Computed values

DFT (r2SCAN) predicts that Y2Ir3Al intermetallic (space group #166) has a shear elastic modulus of 69 GPa and a Young's modulus of 183 GPa. DFT (r2SCAN) predicts that scandium oxysulphide (Sc2O2S) (space group #194) has a shear elastic modulus of 75 GPa and a Young's modulus of 193 GPa. r²SCAN+rVV10 gives NaHf3S6 (space group P-3m1) a shear elastic modulus of 30 GPa and a Young's modulus of 74 GPa. r²SCAN+rVV10 gives La3CoZn intermetallic (space group #12) a shear elastic modulus of 15 GPa and a Young's modulus of 41 GPa. DFT (r2SCAN) gives Sr2Pd4P3 (strontium palladium phosphide) (space group #119) a shear elastic modulus of 42 GPa and a Young's modulus of 112 GPa. DFT (r2SCAN) predicts that scheelite-type strontium molybdate(VI) (space group #88) has a shear elastic modulus of 36 GPa and a Young's modulus of 92 GPa. Experiment gives it a shear modulus of 33 GPa and a Young's modulus of 87 GPa. DFT (r2SCAN) predicts that Na2LiAu4 intermetallic (space group #166) has a shear elastic modulus of 17 GPa and a Young's modulus of 46 GPa. DFT (r2SCAN) gives Pb4SnS5 (space group R-3m) a shear elastic modulus of 33 GPa and a Young's modulus of 82 GPa. DFT (r2SCAN) predicts that TlGdSe2 (thallium gadolinium selenide) (space group #166) has a shear elastic modulus of 24 GPa and a Young's modulus of 61 GPa. r²SCAN+U predicts that Ga4V2O9 (gallium vanadium oxide) (space group #15) has a shear elastic modulus of 93 GPa and a Young's modulus of 246 GPa. DFT (PBEsol) predicts that Sm3Co6Sn5 (space group Immm) has a shear elastic modulus of 55 GPa and a Young's modulus of 142 GPa. DFT (r2SCAN) gives ScReSi (scandium rhenium silicide) (space group #62) a shear elastic modulus of 103 GPa and a Young's modulus of 260 GPa. DFT (PBEsol) predicts that ScHfSn (space group P63/mmc) has a shear elastic modulus of 48 GPa and a Young's modulus of 125 GPa. r²SCAN+rVV10 predicts that Na1 S2 Si1 (space group #10) has a shear elastic modulus of 20 GPa and a Young's modulus of 50 GPa. r²SCAN+rVV10 gives In2SiTe (space group I-42d) a shear elastic modulus of 22 GPa and a Young's modulus of 58 GPa. DFT (r2SCAN) predicts that KTaO(P2O7) (space group P21/c) has a shear elastic modulus of 22 GPa and a Young's modulus of 54 GPa. DFT (r2SCAN) gives LiY2Sn6 (space group Cmmm) a shear elastic modulus of 38 GPa and a Young's modulus of 94 GPa. DFT (r2SCAN) predicts that Hf3InO (hafnium indium oxide) (space group #63) has a shear elastic modulus of 61 GPa and a Young's modulus of 160 GPa. r²SCAN+rVV10 gives MgHg2S3 (space group Imm2) a shear elastic modulus of 15 GPa and a Young's modulus of 42 GPa. r²SCAN+U predicts that CaHoV2O6 (calcium holmium vanadium oxide) (space group #4) has a shear elastic modulus of 99 GPa and a Young's modulus of 255 GPa. DFT (r2SCAN) gives quadruple perovskite SrCu3Ru4O12 a shear elastic modulus of 101 GPa and a Young's modulus of 266 GPa. DFT (r2SCAN) gives BaLaBi (space group I4/mmm) a shear elastic modulus of 16 GPa and a Young's modulus of 42 GPa. r²SCAN+U gives Ge2 O6 V1 (space group #136) a shear elastic modulus of 149 GPa and a Young's modulus of 374 GPa. DFT (PBEsol) predicts that HoTaC2 (holmium tantalum carbide) (space group #166) has a shear elastic modulus of 167 GPa and a Young's modulus of 403 GPa. DFT (r2SCAN) gives NdCoSi3 (neodymium cobalt silicide) (space group #107) a shear elastic modulus of 77 GPa and a Young's modulus of 191 GPa. DFT (r2SCAN) gives Ca3Ac2Ge4 (calcium actinium germanide) (space group #14) a shear elastic modulus of 38 GPa and a Young's modulus of 91 GPa. DFT (r2SCAN) predicts that Fe3Ir8 intermetallic (space group #12) has a shear elastic modulus of 163 GPa and a Young's modulus of 415 GPa. DFT (r2SCAN) gives Cr3Se8 (space group R-3) a shear elastic modulus of 48 GPa and a Young's modulus of 114 GPa. DFT (r2SCAN) predicts that SmTi4N6 (space group Cmcm) has a shear elastic modulus of 156 GPa and a Young's modulus of 384 GPa. r²SCAN+U+rVV10 gives RbMo3Cl7 (rubidium molybdenum chloride) (space group #15) a shear elastic modulus of 7 GPa and a Young's modulus of 17 GPa. r²SCAN+rVV10 predicts that Rb2GeS3 (space group C2/m) has a shear elastic modulus of 7 GPa and a Young's modulus of 19 GPa. DFT (r2SCAN) predicts that LiV2N3 (space group Cmcm) has a shear elastic modulus of 73 GPa and a Young's modulus of 181 GPa.